r²SCAN+U predicts that NaLi₂CoF₆ [R3] has a ΔEf of -2.7 eV per atom.
r²SCAN predicts that LiMg₃S₃Cl [P4/mmm] has a calculated E_gap of 3.6 eV.
HSE06 predicts that MgPH [C2] has a calculated lowest direct bandgap of 3.32 eV.
phonons alone in PBEsol, at 300 K predicts that YbBiSb [Cmcm] has an electronic mean free path ℓ at T = 300 K of 8.3 nm.
DD-r²SCANH with spin-orbit coupling gives BST50 (BaSrTi₂O₆) [Pmm2] a DD-r2SCANH minimum direct gap minus fundamental gap of 0.14 eV.
r²SCAN predicts that RbLiO [Pnma] has an electron effective mass of 0.43 mₑ.
r²SCAN+D4 predicts that CdSb₂S₄ [C2/m] has a volume of 27 Å^3/atom.
r²SCAN predicts that CoRh₂Zn [Fm-3m] has a calculated density of 10.40 g/cm³, an energy of cohesion of 4.48 eV per atom and a density of states at the Fermi level of 0.796 per eV per atom.